Calculated properties

Calculations on intermetallic TiNi₉Sn₂ (P4/mmm) with r²SCAN yield a mean Bader charge (Ti) of 1.46 e, a mean Bader charge (Ni) of -0.29 e and a mean Bader charge (Sn) of 0.57 e. Calculations on intermetallic Zr₃Cu₄Sn₆ (I4/mmm) with r²SCAN yield a mean Bader charge (Zr) of 1.36 e, a mean Bader charge (Cu) of -0.27 e and a mean Bader charge (Sn) of -0.50 e. Calculations on Li2HgP4O12 (P21/c) with r²SCAN yield a mean Bader charge (Li) of 0.92 e, a mean Bader charge (Hg) of 1.29 e, a mean Bader charge (P) of 3.87 e and a mean Bader charge (O) of -1.55 e. Calculations on intermetallic Mg₂PtSn₂ (P1̄) with r²SCAN yield a mean Bader charge (Mg) of 1.57 e, a mean Bader charge (Pt) of -2.25 e and a mean Bader charge (Sn) of -0.44 e. With r2SCAN+rVV10, we obtain for C₁₆H₁₄N₂OS₂ (C2) a mean Bader charge (C) of 0.14 e, a mean Bader charge (H) of 0.07 e, a mean Bader charge (O) of -1.18 e, a mean Bader charge (N) of -1.26 e and a mean Bader charge (S) of 0.19 e. Calculations on manganese cobalt germanide (MnCo₄Ge₆) (I4̄2m) with r²SCAN yield a mean Bader charge (Mn) of 0.91 e, a mean Bader charge (Co) of -0.36 e and a mean Bader charge (Ge) of 0.09 e. Calculations on Y₄SbTe₇ (P4̄m2) with r2SCAN+rVV10 yield a mean Bader charge (Y) of 1.82 e, a mean Bader charge (Sb) of -0.52 e and a mean Bader charge (Te) of -0.97 e. Calculations on silver scandium sulfide (AgScS₂) (R3̄m) with r²SCAN yield a mean Bader charge (Ag) of 0.38 e, a mean Bader charge (Sc) of 1.89 e and a mean Bader charge (S) of -1.13 e. Calculations on Ca4MgF10 (I4/m) with r²SCAN yield a mean Bader charge (Ca) of 1.69 e, a mean Bader charge (Mg) of 1.82 e and a mean Bader charge (F) of -0.86 e. With r2SCAN+rVV10, we obtain for rubidium copper selenide (RbCu₃Se₂) (P3̄m1) a mean Bader charge (Rb) of 0.82 e, a mean Bader charge (Cu) of 0.23 e and a mean Bader charge (Se) of -0.76 e. Calculations on intermetallic CaLaPdGa (F4̄3m) with r²SCAN yield a mean Bader charge (Ca) of 1.33 e, a mean Bader charge (La) of 1.31 e, a mean Bader charge (Pd) of -1.46 e and a mean Bader charge (Ga) of -1.19 e. With r²SCAN, we obtain for SrNiPN (P4/nmm) a mean Bader charge (Sr) of 1.48 e, a mean Bader charge (Ni) of 0.05 e, a mean Bader charge (P) of 0.47 e and a mean Bader charge (N) of -2.00 e. Calculations on Tl-2201 (Tl₂Ba₂CuO₆) (I4/mmm) with r2SCAN+U yield a mean Bader charge (Tl) of 1.40 e, a mean Bader charge (Ba) of 1.56 e, a mean Bader charge (Cu) of 1.10 e and a mean Bader charge (O) of -1.17 e. With r²SCAN, we obtain for lanthanum yttrium silicide (LaY₉Si₈) (P2₁) a mean Bader charge (La) of 1.29 e, a mean Bader charge (Y) of 1.53 e and a mean Bader charge (Si) of -1.88 e. With r2SCAN+U, we obtain for CoSb₃(PO₄)₆ (P1) a mean Bader charge (Co) of 1.95 e, a mean Bader charge (Sb) of 3.31 e, a mean Bader charge (P) of 3.91 e and a mean Bader charge (O) of -1.47 e. Calculations on rhodium arsenide (Rh₃As₂) (P2₁/m) with r²SCAN yield a mean Bader charge (Rh) of -0.12 e and a mean Bader charge (As) of 0.19 e. With r²SCAN, we obtain for intermetallic Ca₂IrCu (P4/mmm) a mean Bader charge (Ca) of 1.29 e, a mean Bader charge (Ir) of -1.64 e and a mean Bader charge (Cu) of -0.93 e. With r2SCAN+U, we obtain for La2CoO5 (Pnma) a mean Bader charge (La) of 2.17 e, a mean Bader charge (Co) of 1.67 e and a mean Bader charge (O) of -1.20 e. Calculations on intermetallic PdAg₂Bi (F4̄3m) with r²SCAN yield a mean Bader charge (Pd) of -0.36 e, a mean Bader charge (Ag) of 0.01 e and a mean Bader charge (Bi) of 0.33 e. With r²SCAN, we obtain for ScSe (P63/mmc) a mean Bader charge (Sc) of 1.53 e and a mean Bader charge (Se) of -1.53 e. With r2SCAN+rVV10, we obtain for (H3O)Ag(HSO4)2 (P21/c) a mean Bader charge (Ag) of 0.81 e, a mean Bader charge (H) of 0.68 e, a mean Bader charge (S) of 4.04 e and a mean Bader charge (O) of -1.37 e. With r2SCAN+U, we obtain for FeTi3Sn2(PO4)6 (P1) a mean Bader charge (Fe) of 1.57 e, a mean Bader charge (Ti) of 2.50 e, a mean Bader charge (Sn) of 1.54 e, a mean Bader charge (P) of 3.90 e and a mean Bader charge (O) of -1.48 e. With r²SCAN, we obtain for intermetallic SrMg₃Ag (P2₁/m) a mean Bader charge (Sr) of 1.26 e, a mean Bader charge (Mg) of 0.44 e and a mean Bader charge (Ag) of -2.58 e. Calculations on intermetallic NiAu₆Zn (P4/mmm) with r²SCAN yield a mean Bader charge (Ni) of 0.35 e, a mean Bader charge (Au) of -0.18 e and a mean Bader charge (Zn) of 0.72 e. Calculations on sodium tetraiodoaluminate (NaAlI₄) (Pnma) with r2SCAN+rVV10 yield a mean Bader charge (Na) of 0.88 e, a mean Bader charge (Al) of 2.19 e and a mean Bader charge (I) of -0.77 e. With r2SCAN+U, we obtain for KCuCrF6 (Pnma) a mean Bader charge (K) of 0.92 e, a mean Bader charge (Cu) of 1.46 e, a mean Bader charge (Cr) of 2.06 e and a mean Bader charge (F) of -0.74 e. Calculations on scandium indium chloride (ScIn₄Cl₇) (C2/m) with r2SCAN+rVV10 yield a mean Bader charge (Sc) of 2.01 e, a mean Bader charge (In) of 0.79 e and a mean Bader charge (Cl) of -0.74 e. Calculations on C₁₆H₁₄O₆ (P1̄) with r2SCAN+rVV10 yield a mean Bader charge (C) of 0.34 e, a mean Bader charge (H) of 0.11 e and a mean Bader charge (O) of -1.16 e. With r²SCAN, we obtain for intermetallic ZrTi₂Pt₉ (P4/mmm) a mean Bader charge (Zr) of 1.96 e, a mean Bader charge (Ti) of 1.70 e and a mean Bader charge (Pt) of -0.60 e. Calculations on MgFe2O5 (Cmcm) with r2SCAN+U yield a mean Bader charge (Mg) of 1.76 e, a mean Bader charge (Fe) of 1.96 e and a mean Bader charge (O) of -1.14 e. Calculations on Rb₃TaTeSe₃ (R3m) with r2SCAN+rVV10 yield a mean Bader charge (Rb) of 0.80 e, a mean Bader charge (Ta) of 1.77 e, a mean Bader charge (Te) of -1.07 e and a mean Bader charge (Se) of -1.04 e. Calculations on gold indium antimonide (Au₃InSb₂) (I4/mmm) with r²SCAN yield a mean Bader charge (Au) of -0.62 e, a mean Bader charge (In) of 0.79 e and a mean Bader charge (Sb) of 0.53 e.